Calculated properties

Compound & Case & Theory & Remark & Result \\
\hline
MoCp adsorbed on Si-terminated Mo3Si(110) & - & rev-vdW-DF2 & - & shortest adsorbate-to-substrate Mo–Si bond distance 2.54 Å; minimum Mo(ads)-Mo(surf) bond distance 2.56 Å; longest intra-adsorbate Mo-C bond length 2.37 Å; d_max(C-C) within the adsorbate 1.43 Å \\
Mo(ads) on tetragonal MoSi₂(112) with Si termination and 14.5 O(ads) per nm² already present & in-plane cell area 1.24 nm² & rev-vdW-DF2 & the surface itself rearranges; the layer rearranges into a higher form than its reference, and a lower one may exist; the layer has a lower arrangement that the search missed; may include a further rebuilding of the surface & shortest adsorbate-to-substrate Mo–Si bond distance 2.42 Å; minimum Mo(ads)-Mo(surf) bond distance 2.46 Å \\